Computed values

crystal; symmetry; case; functional; remark; computed electronic band gap with the voids filled by F atoms [eV]
monoclinic Ac5SbSe4; No. 12; -; r2SCAN+rVV10; -; 0.00
orthorhombic Er7Si2Po2; No. 44; element: F; r2SCAN; 4f levels left out; 0.00